First-principles data

* amorphous In-Ga-Zn oxide (In:Ga:Zn = 4:2:3), In atom (bonded to 6 O; 2.82 Å from the defect) at an O vacancy holding two H (charge +2; as one H on metal and a hydroxyl; the missing O was bonded to 3 In and 1 Zn; nearest metals In at 2.0 Å, Zn at 2.1 Å, In at 2.3 Å, In at 2.7 Å and Ga at 3.1 Å): r²SCAN (remark: not checked against measurements; a learned potential made the glass; without the cell's charged background, about 0.2 eV higher per unit of positive charge; with the core hole its sign may differ) initial-state In 1s core-level binding energy shift relative to the In average in the defect-free film 0.18 eV, initial-state chemical shift of the In 1s XPS binding energy from the same atom's defect-free value 0.15 eV
* low-density amorphous structure of InGaZnO4 at 4.75 grams per cubic centimetre, In atom (bonded to 5 O; to 6 O without the defect; 3.07 Å from the defect) at an O vacancy (charge 0; the missing O was bonded to 2 In and 1 Ga; nearest metals In at 1.5 Å, Ga at 1.9 Å, Zn at 3.0 Å, In at 3.1 Å and Ga at 3.4 Å): r²SCAN (remark: not checked against measurements; a learned potential made the glass; includes a lasting rearrangement of the glass; with the core hole its sign may differ) initial-state In 1s core-level binding energy shift relative to the In average in the defect-free film -0.16 eV, initial-state chemical shift of the In 1s XPS binding energy from the same atom's defect-free value 0.01 eV
* amorphous indium gallium zinc oxide with an atomic ratio of In:Ga:Zn = 2:1:1, In atom (neighbours O at 2.07, 2.09, 2.12, 2.15, 2.33 and 2.39 Å; nearest metal In at 3.33 Å; 2.85 Å from the defect) at interstitial H (charge +1; as a hydroxyl; nearest metals In at 2.6 Å, In at 2.8 Å, In at 2.8 Å, In at 3.0 Å and Ga at 3.1 Å): r²SCAN (remark: not checked against measurements; a learned potential made the glass; without the cell's charged background, about 0.2 eV higher per unit of positive charge; with the core hole its sign may differ) initial-state In 1s core-level binding energy shift relative to the In average in the defect-free film -0.13 eV, initial-state chemical shift of the In 1s XPS binding energy from the same atom's defect-free value 0.36 eV
* amorphous In2O3, In atom (bonded to 5 O; 2.71 Å from the defect) at an O vacancy (charge 0; the missing O was bonded to 4 In; nearest metals In at 1.6 Å, In at 2.1 Å, In at 2.1 Å and In at 2.7 Å): r²SCAN (remark: not checked against measurements; a learned potential made the glass; it may ionize in a larger cell; with the core hole its sign may differ) initial-state In 1s core-level binding energy shift relative to the In average in the defect-free film 0.26 eV, initial-state chemical shift of the In 1s XPS binding energy from the same atom's defect-free value 0.17 eV
* amorphous In-Ga oxide (In:Ga = 3:1), In atom (bonded to 4 O; to 5 O without the defect; 2.47 Å from the defect) at an O vacancy (charge +2; the missing O was bonded to 2 In and 1 Ga; nearest metals In at 2.5 Å, In at 2.6 Å, Ga at 2.9 Å, Ga at 3.1 Å and In at 3.5 Å): r²SCAN (remark: not checked against measurements; a learned potential made the glass; without the cell's charged background, about 0.2 eV higher per unit of positive charge; with the core hole its sign may differ) initial-state In 1s core-level binding energy shift relative to the In average in the defect-free film 0.62 eV, initial-state chemical shift of the In 1s XPS binding energy from the same atom's defect-free value 0.24 eV
* amorphous indium gallium zinc oxide with an atomic ratio of In:Ga:Zn = 5:1:6, In atom (bonded to 5 O; 4.00 Å from the defect) at an O vacancy holding one H (charge -1; as H on metal; the missing O was bonded to 1 In, 1 Ga and 1 Zn; nearest metals Ga at 1.8 Å, Zn at 2.1 Å, In at 2.7 Å, In at 3.0 Å and Zn at 3.0 Å): r²SCAN (remark: not checked against measurements; a learned potential made the glass; it may ionize in a larger cell; metals trap two of the electrons, and in HSE06 such forms are almost never as stable as charge +1; includes a lasting rearrangement of the glass; without the cell's charged background, about 0.2 eV higher per unit of positive charge; with the core hole its sign may differ) initial-state In 1s core-level binding energy shift relative to the In average in the defect-free film 0.20 eV, initial-state chemical shift of the In 1s XPS binding energy from the same atom's defect-free value -0.06 eV
* amorphous indium gallium zinc oxide with an atomic ratio of In:Ga:Zn = 2:1:2, In atom (bonded to 6 O; 3.84 Å from the defect) at an O vacancy (charge 0; the missing O was bonded to 3 In and 1 Ga; nearest metals Ga at 1.8 Å, In at 2.0 Å, In at 2.4 Å, In at 2.5 Å and Ga at 3.5 Å): r²SCAN (remark: not checked against measurements; a learned potential made the glass; with the core hole its sign may differ) initial-state In 1s core-level binding energy shift relative to the In average in the defect-free film 0.00 eV, initial-state chemical shift of the In 1s XPS binding energy from the same atom's defect-free value -0.08 eV
* In-Ga-O in the amorphous phase (In:Ga at. ratio 1:1), In atom (with a share of the trapped electrons; neighbours O at 2.11, 2.20, 2.27 and 2.41 Å; nearest metal In at 2.93 Å; 3.32 Å from the defect) at interstitial H (charge -1; as a hydroxyl; nearest metals Ga at 2.5 Å, In at 2.6 Å, Ga at 2.8 Å, In at 3.2 Å and In at 3.3 Å): r²SCAN (remark: not checked against measurements; a learned potential made the glass; metals trap two of the electrons, and in HSE06 such forms are almost never as stable as charge +1; without the cell's charged background, about 0.2 eV higher per unit of positive charge; with the core hole its sign may differ) initial-state In 1s core-level binding energy shift relative to the In average in the defect-free film 0.31 eV, initial-state chemical shift of the In 1s XPS binding energy from the same atom's defect-free value 0.40 eV
* In-Zn-O in the amorphous phase (In:Zn at. ratio 5:1), In atom (neighbours O at 2.08, 2.13, 2.15, 2.18 and 2.21 Å; H at 1.89 Å; nearest metal Zn at 3.13 Å; 1.89 Å from the defect) at an O vacancy holding one H (charge +1; as H on metal; the missing O was bonded to 4 In; nearest metals In at 2.2 Å, In at 2.3 Å, In at 2.5 Å, In at 2.7 Å and Zn at 2.9 Å): r²SCAN (remark: not checked against measurements; a learned potential made the glass; without the cell's charged background, about 0.2 eV higher per unit of positive charge; with the core hole its sign may differ) initial-state In 1s core-level binding energy shift relative to the In average in the defect-free film -0.15 eV, initial-state chemical shift of the In 1s XPS binding energy from the same atom's defect-free value -0.02 eV
* amorphous indium gallium zinc oxide with an atomic ratio of In:Ga:Zn = 3:1:2, In atom (bonded to 6 O; 2.68 Å from the defect) at interstitial H (charge +1; as a hydroxyl; nearest metals Zn at 2.3 Å, Zn at 2.5 Å, Zn at 2.5 Å, In at 2.6 Å and In at 2.7 Å): r²SCAN (remark: not checked against measurements; a learned potential made the glass; without the cell's charged background, about 0.2 eV higher per unit of positive charge; with the core hole its sign may differ) initial-state In 1s core-level binding energy shift relative to the In average in the defect-free film -0.19 eV, initial-state chemical shift of the In 1s XPS binding energy from the same atom's defect-free value 0.07 eV
* amorphous indium gallium zinc oxide with an atomic ratio of In:Ga:Zn = 4:1:1, In atom (bonded to 6 O; 3.96 Å from the defect) at interstitial H (charge -1; as a hydroxyl; nearest metals In at 2.5 Å, Zn at 2.6 Å, In at 2.7 Å, In at 2.7 Å and In at 3.0 Å): r²SCAN (remark: not checked against measurements; a learned potential made the glass; it may ionize in a larger cell; metals trap two of the electrons, and in HSE06 such forms are almost never as stable as charge +1; without the cell's charged background, about 0.2 eV higher per unit of positive charge; with the core hole its sign may differ) initial-state In 1s core-level binding energy shift relative to the In average in the defect-free film -0.76 eV, initial-state chemical shift of the In 1s XPS binding energy from the same atom's defect-free value -0.10 eV
* amorphous In-Ga-Zn oxide (In:Ga:Zn = 10:1:1), In atom (bonded to 5 O; 2.57 Å from the defect) at interstitial H (charge +1; as a hydroxyl; nearest metals In at 2.5 Å, In at 2.6 Å, Zn at 2.8 Å, In at 3.1 Å and Ga at 3.3 Å): r²SCAN (remark: not checked against measurements; a learned potential made the glass; without the cell's charged background, about 0.2 eV higher per unit of positive charge; with the core hole its sign may differ) initial-state In 1s core-level binding energy shift relative to the In average in the defect-free film 0.51 eV, initial-state chemical shift of the In 1s XPS binding energy from the same atom's defect-free value 0.34 eV
* amorphous indium gallium zinc oxide with an atomic ratio of In:Ga:Zn = 2:1:3, In atom (bonded to 6 O; to 5 O without the defect; 3.23 Å from the defect) at interstitial H (charge +1; as a hydroxyl; nearest metals Zn at 2.4 Å, Zn at 2.4 Å, In at 2.7 Å, In at 2.8 Å and In at 2.8 Å): r²SCAN (remark: not checked against measurements; a learned potential made the glass; without the cell's charged background, about 0.2 eV higher per unit of positive charge; with the core hole its sign may differ) initial-state In 1s core-level binding energy shift relative to the In average in the defect-free film -0.08 eV, initial-state chemical shift of the In 1s XPS binding energy from the same atom's defect-free value -0.01 eV
* amorphous indium gallium zinc oxide with an atomic ratio of In:Ga:Zn = 5:1:3, In atom (bonded to 6 O; 3.48 Å from the defect) at an O vacancy holding one H (charge -1; as H on metal; the missing O was bonded to 1 Ga and 2 Zn; nearest metals In at 1.6 Å, In at 1.8 Å, Zn at 1.9 Å, Zn at 3.5 Å and In at 3.6 Å): r²SCAN (remark: not checked against measurements; a learned potential made the glass; it may ionize in a larger cell; metals trap two of the electrons, and in HSE06 such forms are almost never as stable as charge +1; without the cell's charged background, about 0.2 eV higher per unit of positive charge; with the core hole its sign may differ) initial-state In 1s core-level binding energy shift relative to the In average in the defect-free film -0.14 eV, initial-state chemical shift of the In 1s XPS binding energy from the same atom's defect-free value -0.06 eV